DFT results

Ru$_5$WSc$_4$ (space group P4/m, No. 83), (210)-oriented surface by r²SCAN -> work function 3.56 eV
calcium-ferrite-type CaGa2O4 (space group Pnma) by HSE06 -> net spin moment 0.00 Bohr magnetons per atom
Cu$_2$GeO$_3$ (space group P6$_3$/mmc, No. 194) by HSE06 -> volume per atom 23.5 A^3/atom
V$_2$TiO$_7$ (space group Pa-3, No. 205), neutral vanadium vacancy defect by r²SCAN -> net moment change per monovacancy (ΔM$_{vac}$) 1 μ_B